Computed values

| Compound | Space group | System | Theory | Remark | Result | measured |
|---|---|---|---|---|---|---|
| rhombohedral antimony tritelluride | No. 166 | - | LDA | - | formation energy per atom -0.12 eV per atom | formation enthalpy -56.5 kJ/mol, or -0.117 eV/atom (rhombohedral, 298 K) |
| tetragonal PZT 50/50 | No. 99 | - | PBEsol | - | orientationally averaged effective hole mass (harmonic average) 0.505 m0 | - |
| monoclinic Fe$_3$Ni$_4$ | No. 12 | -1% equibiaxial strain in (100) | PBE | - | DOS within ~0.2 eV of E$_F$ 0.961 states/eV per atom; DOS spin polarization near E$_F$ -65.12 %; maximum local spin moment 2.653 μB; energy relative to the unstrained structure 2.026 meV per atom; direction-averaged in-plane stress σ$_{ip}$ (positive for tension) -2.971 GPa | - |
| titanium mononitride | - | +2% (001) biaxial strain, out-of-plane dimension fixed | PBEsol | without LO-TO splitting | maximum zone-center phonon frequency (no LO-TO splitting) 527 cm-1 | - |
| MgScTe2I | I-4m2 | - | PBEsol | without LO-TO splitting | maximum zone-center phonon frequency (no LO-TO splitting) 279 cm-1 | - |
| monoclinic Zn$_2$SiGeAs$_4$ | No. 7 | - | LDA | - | orientationally averaged effective hole mass (harmonic average) 0.137 m0 | - |
| hexagonal Ta$_2$VN$_3$ | No. 174 | -2.25% equibiaxial strain in (0001) | PBEsol | - | volume per atom 10.2 Å³/atom | - |
| trigonal Zn$_2$SSe | No. 156 | -0.5% [0001] uniaxial strain | Stillinger-Weber (force field) | - | volume per atom 21.3 Å³/atom | - |